Computed values

Task: estimate the r²SCAN result for AgZn6Ga12 (R-3).
Answer: field gradient Vzz (Ag) 8.55 ×10²¹ V/m², field gradient's asymmetry (Ag) 0.00, field gradient Vzz (Zn) 2.92 ×10²¹ V/m², field gradient's asymmetry (Zn) 0.67, quadrupole coupling size (Zn) 8.62 MHz and highest NQR line (Zn) 2.41 MHz

Task: estimate the r2SCAN+rVV10 result for Sr2ScP2 (Ibam).
Answer: nearest neighbours (Sc–P) 2.62 Å and nearest neighbours (Sr–P) 3.02 Å

Task: estimate the HSE result for NdMoBO6 (P21/c) (remark: 4f levels left out).
Answer: computed band gap 5.04 eV

Task: estimate the r2SCAN shifted to the HSE06 gap result for RbGa3P6O20 (C2221).
Answer: refractive index at long wavelengths 1.58, electronic permittivity 2.48, refractive index at 589 nm 1.59, birefringence at long wavelengths 0.006, birefringence at 589 nm 0.006 and Abbe number 82

Q: What does r2SCAN+rVV10 give for Ni2VTe2Se (P21/m)?
A: The mean Bader charge (Ni) is -0.05 e, the mean Bader charge (V) is 1.23 e, the mean Bader charge (Te) is -0.23 e and the mean Bader charge (Se) is -0.67 e.

Task: estimate the r²SCAN result for W3B2 (P4/mbm).
Answer: bulk modulus 350 GPa

Q: What does r²SCAN give for TiAl (Pnma)?
A: The interband ε2 (3 eV) is 14 and the interband ε2 (5 eV) is 7.8.

Task: estimate the HSE result for Sr2Sc2Ge2O (I4/mmm).
Answer: computed band gap 0.00 eV

Q: What does r2SCAN+rVV10 give for C6H24Cl6N3Sb (P-1)?
A: The formation energy is -0.49 eV/atom.

Task: estimate the r²SCAN result for Ni4RuGa5 (P4/mmm).
Answer: elastic constant (C11) 230 GPa, elastic constant (C12) 160 GPa, elastic constant (C13) 158 GPa, elastic constant (C33) 246 GPa, elastic constant (C44) 95.4 GPa and elastic constant (C66) 102 GPa

Q: What does r²SCAN give for TiCoB (P-62m)?
A: The states at the Fermi level is 0.27 per eV per atom.

Q: What does r²SCAN give for Ba2EuReO6 (I4/m)?
A: The reflectance (450 nm) is 14 %, the reflectance (550 nm) is 11 %, the reflectance (633 nm) is 8 % and the reflectance (650 nm) is 8 %.

Q: What does r²SCAN give for La8CoIr2 (C2/m)?
A: The states at Fermi level with spin-orbit coupling is 0.82 per eV per atom and the cohesive energy with spin-orbit coupling is 4.73 eV/atom.

Q: What does r²SCAN give for Mg2Pd3Cu (P4/mmm)?
A: The formation energy is -0.55 eV/atom.

Q: What does r²SCAN give for MgSc3Zr2N6 (C2/m)?
A: The computed band gap is 0.00 eV.

Q: What does r2SCAN+rVV10 give for CuAu-I-type Ga2SbAs?
A: The computed least direct gap with spin-orbit coupling is 0.12 eV.
In the lab, GaAs0.5Sb0.5 (alloy, F-43m) shows a band gap of 0.81 eV.